Computed values

Task: estimate the HSE06 result for Tl2ZnSiTe4 (space group I-42m).
Answer: calculated E_gap 1.0 eV

Q: What does TASK give for an ultrathin sheet of CaTlBr3 (space group P2_1/m) (1 layer thick)?
A: The ionization potential (IP) is 6.9 eV.

Task: estimate the PBEsol result for Li substituting for Mg in MgCd3SSe3 (space group Cm) (1 in 4).
Answer: calculated largest energy gap near the Fermi level 1.064 eV and calculated occupied-unoccupied gap 0.000 eV

Task: estimate the r2SCAN result for a neutral Pt-on-Pd antisite (5-fold site) in Ca2PtPd3Al4 (space group P-4m2) (30-atom cell).
Answer: average outward movement of the atoms coordinating the defect site -0.012 angstrom and largest host-atom relaxation distance 0.025 angstrom

Q: What does r2SCAN+rVV10 give for Ga incorporated on the Al sublattice (Ga_Al) (6-fold site) in CaY2Cu2Al7 (space group R-3m) (1-in-28 replacement)?
A: The density of states N(E) averaged over approximately E_F ± 0.4 eV is 0.368 states/eV per atom.

Q: What does rigid-ion Morse (force field) give for Ti5SiO12 (space group P1)?
A: The V/N is 16 Å^3/atom.

Q: What does PET-OMAD-S (machine-learned potential) give for In3Al2As4Sb (space group Imm2)?
A: The Debye temperature derived from elastic moduli is 251.0 K.

Q: What does PBEsol give for Zr4AgAu3Zn8 (space group Imm2)?
A: The density of states N(E) averaged over approximately E_F ± 0.4 eV is 0.478 states/eV per atom and the ΔE_mix vs. Cmcm ZrAuZn2 and Cmcm ZrAgZn2 is 0.989 meV per atom.

Task: estimate the PBEsol result for a (11-20) film of LaAuGe (about 9 Å thick (on the ordered crystal's own axes), with Cu for the outermost Au).
Answer: calculated E_gap 0.0 eV

Q: What does HSE06 give for Al substituting for Ga (16-fold site) in Y7Ga3N2 (space group P2/m) (1 in 6)?
A: The density of states N(E) averaged over approximately E_F ± 0.4 eV is 0.316 states/eV per atom.

Task: estimate the PBEsol result for LiAgAl2Se4 (space group I-4).
Answer: calculated largest energy gap near the Fermi level 2.009 eV and calculated occupied-unoccupied gap 2.009 eV

Task: estimate the LDA result for the (110) surface of HgZnSe2 (space group I-42d) (4.2 Å film).
Answer: ionization potential (IP) 5.9 eV

Q: What does HSEsol give for the (11-20) surface of KHBr2 (space group P63/mmc) (5.1 Å film)?
A: The ionization potential (IP) is 7.7 eV.

Task: estimate the GW (G₀W₀@r2SCAN) result for a sheet of Sb2OSSe (space group C2/m) (1 layer).
Answer: calculated E_gap 3.3 eV

Q: What does vdW-DF2 give for Sb incorporated on the Te sublattice (Sb_Te) (site 4 of 4) in Ge7S2SeTe4 (space group Cm) (1-in-12 replacement)?
A: The calculated occupied-unoccupied gap is 0.000 eV.

Task: estimate the PBEsol result for Ru incorporated on the Ir sublattice (Ru_Ir) in SrLaIr2Ga2 (space group P-3m1) (1-in-8 replacement).
Answer: density of states N(E) averaged over approximately E_F ± 0.4 eV 0.564 states/eV per atom

Task: estimate the BEEF-vdW result for Zn incorporated on the Cu sublattice (Zn_Cu) (site 3 of 3) in Co3Cu (space group P3m1) (16.7% Zn doping).
Answer: density of states N(E) averaged over approximately E_F ± 0.4 eV 0.876 states/eV per atom, spin polarisation of the electronic states near the Fermi level -61.80 %, total magnetic moment per cell 28.62 μ_B and largest on-site spin moment 1.648 μ_B

Q: What does HSE06 give for Sn incorporated on the Ga sublattice (Sn_Ga) (14-fold site) in ScRuGa3 (space group Pm-3m) (1-in-18 replacement)?
A: The substitution energy is -0.1 eV.

Q: What does r2SCAN+SOC give for Mg4YPt5 (space group P4/mmm)?
A: The density of states N(E) averaged over approximately E_F ± 0.2 eV is 0.259 states/eV per atom.

Task: estimate the r2SCAN result for Ag incorporated on the Cu sublattice (Ag_Cu) in RuIrCuAl (space group P4mm) (1-in-8 replacement).
Answer: cell length a 2.754 angstrom, lattice parameter c 7.140 angstrom, average nearest-neighbor distance at the 13-coordinate dopant site 2.778 angstrom and per-atom volume change ΔV/V_0 3.385 %

Q: What does r2SCAN give for Pb3Sn2Se2Te3 (space group C2/m)?
A: The hole effective mass (harmonic mean over directions) is 0.091 m_e.

Task: estimate the r2SCAN result for a (1 0 0) slab of YIn6 (space group P4/nbm) (9.8 Å thick film).
Answer: mean NN distance 2.923 angstrom, film thickness t from the outermost nuclear positions 8.855 angstrom and shortest interatomic distance 2.753 angstrom

Q: What does r2SCAN+D3(BJ)-ATM give for a neutral Al vacancy (V_Al) (site 2 of 2) in HfZr12Al3 (space group P4/mmm) (simulation box of 32 atoms)?
A: The density of states N(E) averaged over approximately E_F ± 0.4 eV is 1.029 states/eV per atom.

Task: estimate the vdW-DF2 result for Pb incorporated on the Sn sublattice (Pb_Sn) in SnSe5 (space group C2/m) (1-in-6 replacement) (remark: doubtful: it includes the strain energy of another functional's geometry).
Answer: substitution energy 0.6 eV